Simulation summary

formula & symmetry & system & theory & remark & result \\
\hline
SnGe2Te3 & I4/mmm & - & DFT-LDA & - & formation energy -0.10 eV per atom \\
Sr2OCl2 & Cmmm & - & DFT (PBEsol) & - & theoretical smallest direct gap 3.748 eV \\
NbTaAs$_2$ & Imm2 & biaxially strained by +2.4% in the (100) plane, cell otherwise fixed & DFT-LDA & - & theoretical band gap 0.00 eV \\
SnZnO$_3$ & P2/c & - & DFT (PBE) & doubtful & shear modulus (Hill average) 34.73 GPa; Young's modulus (Hill average) 92.39 GPa; Poisson's ratio (Hill average) 0.330; longitudinal speed of sound in a polycrystal 4.557 km/s; transverse speed of sound in a polycrystal 2.295 km/s; elastic Debye temperature 337.6 K \\